Ir2NbTi5 [P-4m2] / r2SCAN / elastic constant (C11): 292 GPa / elastic constant (C12): 116 GPa / elastic constant (C13): 142 GPa / elastic constant (C33): 301 GPa / elastic constant (C44): 40.3 GPa / elastic constant (C66): 36.5 GPa
P2Pd3S2Se6 [P-3m1] / r²SCAN+rVV10 / elastic constant (C11): 29.5 GPa / elastic constant (C12): 11.8 GPa / elastic constant (C13): 13.8 GPa / elastic constant (C33): 27.7 GPa / elastic constant (C44): 14.0 GPa / elastic constant (C14): 1.7 GPa
AlNiPt2 [Cmmm] / r2SCAN / elastic constant (C11): 378 GPa / elastic constant (C12): 174 GPa / elastic constant (C13): 126 GPa / elastic constant (C22): 270 GPa / elastic constant (C23): 197 GPa / elastic constant (C33): 355 GPa
Ba5GaI5 [C2/m] / r²SCAN+rVV10 / elastic constant (C11): 18.8 GPa / elastic constant (C12): 5.0 GPa / elastic constant (C13): 6.2 GPa / elastic constant (C22): 55.1 GPa / elastic constant (C23): 3.8 GPa / elastic constant (C33): 31.3 GPa